Relaxed structures from a DFT study of SiHI2 adsorbed on Ru/Si-terminated CsCl-type RuSi(110) precovered with 14.4 F per nm²

They can include metastable forms and reference structures, such as a clean host or a free molecule. Learned potentials proposed many of the starting structures, and made any amorphous part.

A slab (F14HI2Ru32Si33), relaxed in rev-vdW-DF2 with the first 32 atoms held:
82
Lattice="10.1525 0 0 -3.3842 9.5719 0 0 0 25" pbc="T T F"
Ru 0.846 1.196 6
Si 3.384 1.196 6
Ru 5.922 1.196 6
Si 8.46 1.196 6
Si 0 3.59 6
Ru 2.538 3.59 6
Si 5.076 3.59 6
Ru 7.614 3.59 6
Ru -0.846 5.982 6
Si 1.692 5.982 6
Ru 4.23 5.982 6
Si 6.768 5.982 6
Si -1.692 8.375 6
Ru 0.846 8.375 6
Si 3.384 8.375 6
Ru 5.922 8.375 6
Si 0 0 8.072
Ru 2.538 0 8.072
Si 5.076 0 8.072
Ru 7.614 0 8.072
Ru -0.846 2.393 8.072
Si 1.692 2.393 8.072
Ru 4.23 2.393 8.072
Si 6.768 2.393 8.072
Si -1.692 4.786 8.072
Ru 0.846 4.786 8.072
Si 3.384 4.786 8.072
Ru 5.922 4.786 8.072
Ru -2.538 7.179 8.072
Si 0 7.179 8.072
Ru 2.538 7.179 8.072
Si 5.076 7.179 8.072
Ru 0.803 1.199 10.028
Ru 5.972 1.229 9.998
Ru 2.497 3.594 9.973
Ru 0.886 8.369 10.009
Ru 7.612 3.666 10.088
Ru -0.833 5.942 10.124
Ru 4.209 5.948 10.073
Si -1.614 8.328 10.06
Ru 5.939 8.362 10.056
Si 3.444 1.234 10.171
Si 8.451 1.256 10.183
Si 0.045 3.542 10.153
Si 5.035 3.496 10.185
Si 1.678 5.971 10.239
Si 3.414 8.267 10.194
Si 6.701 6.05 10.356
Ru -0.789 9.521 11.932
Ru 7.48 0.032 11.974
Si -1.447 4.615 12.041
Ru 3.811 2.636 12.091
Ru -2.373 7.415 12.055
Ru -0.732 2.299 12.221
Ru 5.763 4.453 12.183
Si 6.45 9.505 12.17
Ru 0.949 4.555 12.31
Ru 2.463 7.197 12.276
Si 1.566 2.061 12.578
Si 3.522 5.073 12.766
F 5.739 0.937 12.954
Si 1.319 9.162 13.004
F 7.702 5.364 13.21
F 6.829 8.747 13.629
Si 0.782 6.431 13.744
F -0.717 7.173 13.754
F 1.822 1.033 13.904
H 9.011 2.352 13.934
F 5.268 6.84 14.197
Si 3.841 7.609 14.192
F 4.325 9.2 14.239
Si 5.501 3.445 14.406
Si -0.039 3.601 14.4
F 3.292 4.897 14.403
F 4.222 2.42 14.464
F 0.992 9.237 14.588
F 6.728 2.456 14.712
F 1.037 6.393 15.315
F 5.386 4.311 15.738
F 3.349 7.467 15.695
I -1.595 4.746 16.005
I 1.357 2.702 16.255

A slab (F14HI2Ru32Si33), relaxed in rev-vdW-DF2 with the first 32 atoms held:
82
Lattice="10.1525 0 0 -3.3842 9.5719 0 0 0 25" pbc="T T F"
Ru 0.846 1.196 6
Si 3.384 1.196 6
Ru 5.922 1.196 6
Si 8.46 1.196 6
Si 0 3.59 6
Ru 2.538 3.59 6
Si 5.076 3.59 6
Ru 7.614 3.59 6
Ru -0.846 5.982 6
Si 1.692 5.982 6
Ru 4.23 5.982 6
Si 6.768 5.982 6
Si -1.692 8.375 6
Ru 0.846 8.375 6
Si 3.384 8.375 6
Ru 5.922 8.375 6
Si 0 0 8.072
Ru 2.538 0 8.072
Si 5.076 0 8.072
Ru 7.614 0 8.072
Ru -0.846 2.393 8.072
Si 1.692 2.393 8.072
Ru 4.23 2.393 8.072
Si 6.768 2.393 8.072
Si -1.692 4.786 8.072
Ru 0.846 4.786 8.072
Si 3.384 4.786 8.072
Ru 5.922 4.786 8.072
Ru -2.538 7.179 8.072
Si 0 7.179 8.072
Ru 2.538 7.179 8.072
Si 5.076 7.179 8.072
Ru 0.845 8.389 9.943
Ru 5.935 1.241 10.05
Ru 2.534 3.519 10.039
Ru 7.666 3.562 10.009
Ru -0.865 5.969 9.994
Ru 0.776 1.138 10.116
Ru 4.204 6.007 10.079
Si 6.814 5.957 10.133
Si 3.276 8.413 10.122
Si 8.413 1.23 10.17
Si 5.086 3.67 10.158
Ru 5.994 8.264 10.244
Si -1.659 8.4 10.163
Si 3.404 1.167 10.27
Si 0.045 3.584 10.252
Si 1.647 5.838 10.3
Ru 6.18 4.786 11.993
Ru 7.478 0.018 12.111
Si 9.94 0.2 12.148
Ru 4.341 2.389 12.12
Ru 2.273 7.235 12.122
Si 4.63 7.244 12.129
Ru -0.615 9.353 12.129
Ru 0.223 5.105 12.163
Ru -1.858 6.822 12.197
Si 6.84 2.453 12.314
Ru 9.215 2.457 12.258
Si 5.096 0.005 12.772
Si 0.175 7.33 13.281
F -3.012 8.805 13.357
F 1.489 2.617 13.515
F 3.715 4.542 13.525
F 5.393 6.715 13.481
F 5.969 2.503 13.793
Si 2.823 1.791 13.911
Si 2.726 5.801 13.948
Si 7.881 5.833 14.342
F 4.926 0.186 14.4
F 2.239 0.393 14.489
F 6.614 4.838 14.541
F 1.432 4.948 14.458
Si 8.825 2.205 14.697
F 0.183 7.437 14.886
I 4.516 9.388 14.897
F -1.105 4.986 15.051
F 3.444 2.475 15.206
H 7.669 2.864 15.343
F 3.352 6.318 15.325
F 7.557 7.03 15.345
I 0.283 2.233 16.573

A slab (F14HI2Ru32Si33), relaxed in rev-vdW-DF2 with the first 32 atoms held:
82
Lattice="10.1525 0 0 -3.3842 9.5719 0 0 0 25" pbc="T T F"
Ru 0.846 1.196 6
Si 3.384 1.196 6
Ru 5.922 1.196 6
Si 8.46 1.196 6
Si 0 3.59 6
Ru 2.538 3.59 6
Si 5.076 3.59 6
Ru 7.614 3.59 6
Ru -0.846 5.982 6
Si 1.692 5.982 6
Ru 4.23 5.982 6
Si 6.768 5.982 6
Si -1.692 8.375 6
Ru 0.846 8.375 6
Si 3.384 8.375 6
Ru 5.922 8.375 6
Si 0 0 8.072
Ru 2.538 0 8.072
Si 5.076 0 8.072
Ru 7.614 0 8.072
Ru -0.846 2.393 8.072
Si 1.692 2.393 8.072
Ru 4.23 2.393 8.072
Si 6.768 2.393 8.072
Si -1.692 4.786 8.072
Ru 0.846 4.786 8.072
Si 3.384 4.786 8.072
Ru 5.922 4.786 8.072
Ru -2.538 7.179 8.072
Si 0 7.179 8.072
Ru 2.538 7.179 8.072
Si 5.076 7.179 8.072
Ru 5.917 1.177 9.995
Ru 2.495 3.607 10.034
Ru 7.626 3.586 10.007
Ru -0.86 6 10.007
Ru 5.908 8.343 10.006
Ru 0.798 1.203 10.067
Ru 4.174 5.964 10.104
Ru 0.908 8.314 10.054
Si -1.697 8.366 10.125
Si 8.4 1.201 10.195
Si 3.361 1.253 10.197
Si 5.164 3.535 10.162
Si 0.035 3.621 10.18
Si 1.672 6.018 10.197
Si 6.723 5.978 10.215
Si 3.413 8.337 10.375
Ru 4.143 2.507 12.046
Ru 6.02 4.647 12.03
Si 3.32 4.715 12.033
Ru 7.581 7.201 12.025
Ru 2.697 0.001 12.054
Ru 9.141 2.461 12.093
Ru 4.481 9.495 12.123
Ru 0.654 4.947 12.183
Si 0.184 0.079 12.292
Si -0.152 7.197 12.313
Ru 2.539 7.077 12.472
Si 8.392 4.676 12.705
F 5.711 0.973 12.829
Si 1.458 9.119 13.22
F 5.928 7.549 13.656
F -0.952 7.28 13.84
H 0.623 4.622 13.913
F 0.096 0.215 13.954
F 1.297 2.426 14.011
Si 4.404 6.958 13.956
Si 2.401 1.236 14.067
F 5.05 5.424 14.107
Si 8.023 2.126 14.2
F 3.758 2.203 14.28
F 8.162 4.966 14.301
F 7.668 0.535 14.447
Si 1.625 5.861 14.434
F 6.589 2.812 14.466
F 1.524 9.311 14.816
F 2.262 0.589 15.515
F 8.925 2.477 15.464
F 4.226 7.463 15.459
I 2.877 4.448 16.099
I 0.282 6.772 16.351

A slab (F14HI2Ru32Si33), relaxed in rev-vdW-DF2 with the first 32 atoms held:
82
Lattice="10.1525 0 0 -3.3842 9.5719 0 0 0 25" pbc="T T F"
Ru 0.846 1.196 6
Si 3.384 1.196 6
Ru 5.922 1.196 6
Si 8.46 1.196 6
Si 0 3.59 6
Ru 2.538 3.59 6
Si 5.076 3.59 6
Ru 7.614 3.59 6
Ru -0.846 5.982 6
Si 1.692 5.982 6
Ru 4.23 5.982 6
Si 6.768 5.982 6
Si -1.692 8.375 6
Ru 0.846 8.375 6
Si 3.384 8.375 6
Ru 5.922 8.375 6
Si 0 0 8.072
Ru 2.538 0 8.072
Si 5.076 0 8.072
Ru 7.614 0 8.072
Ru -0.846 2.393 8.072
Si 1.692 2.393 8.072
Ru 4.23 2.393 8.072
Si 6.768 2.393 8.072
Si -1.692 4.786 8.072
Ru 0.846 4.786 8.072
Si 3.384 4.786 8.072
Ru 5.922 4.786 8.072
Ru -2.538 7.179 8.072
Si 0 7.179 8.072
Ru 2.538 7.179 8.072
Si 5.076 7.179 8.072
Ru 0.814 1.175 10.046
Ru 5.904 1.234 10.024
Ru 2.497 3.541 10.043
Ru -0.894 5.969 10.011
Ru 0.837 8.347 9.978
Si 3.336 8.475 10.047
Si 0.013 3.617 10.148
Ru 7.552 3.619 10.072
Ru 4.216 5.92 10.063
Si 3.416 1.205 10.154
Si 5.096 3.655 10.243
Si 1.705 6.007 10.187
Si 6.771 5.952 10.206
Ru 5.967 8.257 10.19
Si 8.452 1.198 10.261
Si -1.652 8.401 10.299
Ru 2.672 7.34 11.935
Si 8.493 4.664 12.04
Ru 0.778 4.919 12.03
Ru 7.55 0.066 12.106
Ru -0.816 2.411 12.056
Ru 4.239 2.539 12.077
Ru -0.567 9.546 12.101
Si 1.744 2.342 12.169
Ru -2.089 7.033 12.435
Si 5.636 7.203 12.364
Si 5.204 0.264 12.546
Ru 5.878 4.886 12.493
Si 0.422 7.392 12.637
F 5.109 8.167 13.638
F -0.017 0.404 13.723
F 1.45 2.346 13.777
F 2.066 4.671 13.809
F 3.416 6.512 13.793
F 6.355 2.64 13.878
Si 7.526 1.499 13.963
Si 3.733 4.818 14.009
Si -2.386 8.769 14.079
F 5.063 0.37 14.184
F 3.853 3.117 14.186
F 0.84 7.409 14.237
F 8.778 2.528 14.318
F 2.397 0.001 14.402
Si 6.298 5.322 14.905
I -1.34 5.767 14.912
F 7.441 0.72 15.347
H 5.882 6.617 15.483
F 3.8 5.053 15.613
F -2.854 8.441 15.576
I 6.41 3.787 16.869

A slab (F14Ru32Si32), relaxed in rev-vdW-DF2 with the first 32 atoms held:
78
Lattice="10.1525 0 0 -3.3842 9.5719 0 0 0 25" pbc="T T F"
Ru 0.846 1.196 6
Si 3.384 1.196 6
Ru 5.922 1.196 6
Si 8.46 1.196 6
Si 0 3.59 6
Ru 2.538 3.59 6
Si 5.076 3.59 6
Ru 7.614 3.59 6
Ru -0.846 5.982 6
Si 1.692 5.982 6
Ru 4.23 5.982 6
Si 6.768 5.982 6
Si -1.692 8.375 6
Ru 0.846 8.375 6
Si 3.384 8.375 6
Ru 5.922 8.375 6
Si 0 0 8.072
Ru 2.538 0 8.072
Si 5.076 0 8.072
Ru 7.614 0 8.072
Ru -0.846 2.393 8.072
Si 1.692 2.393 8.072
Ru 4.23 2.393 8.072
Si 6.768 2.393 8.072
Si -1.692 4.786 8.072
Ru 0.846 4.786 8.072
Si 3.384 4.786 8.072
Ru 5.922 4.786 8.072
Ru -2.538 7.179 8.072
Si 0 7.179 8.072
Ru 2.538 7.179 8.072
Si 5.076 7.179 8.072
Ru 0.833 8.377 9.926
Ru 5.921 1.231 10.014
Ru 2.53 3.549 10.015
Ru 7.62 3.604 10.044
Ru -0.84 5.938 9.996
Ru 0.851 1.164 10.066
Si 0.033 3.617 10.143
Ru 4.196 5.994 10.077
Ru 5.859 8.323 10.133
Si 3.418 1.168 10.187
Si 8.464 1.197 10.242
Si 5.107 3.644 10.239
Si 1.706 6.023 10.24
Si 6.761 5.951 10.162
Si -1.681 8.401 10.226
Si 3.329 8.403 10.175
Ru -0.797 2.429 12.047
Ru 4.23 2.475 12.068
Si -1.634 4.781 12.089
Ru 0.862 4.813 12.068
Ru -2.276 7.105 12.14
Ru 2.231 7.496 12.081
Ru -0.527 9.373 12.098
Ru 7.49 0.258 12.17
Ru 5.837 4.82 12.199
Si 1.791 2.097 12.288
Si 5.528 7.14 12.298
Si 5.183 0.303 12.764
Si 0.027 6.963 12.889
F 4.903 8.167 13.46
F 3.275 6.499 13.746
F 2.244 4.485 13.786
F 1.505 2.038 13.884
Si 3.903 4.874 13.898
F 6.671 3.077 14.048
Si 7.594 1.726 14.056
F 4.113 3.141 14.115
F 9.054 2.481 14.298
Si -2.384 8.268 14.253
F 5.003 0.373 14.38
F 0.243 6.751 14.481
F -1.001 9.146 14.455
F 6.712 9.452 14.487
F 4.375 5.159 15.395
F 7.385 1.036 15.467
F -2.501 7.34 15.539
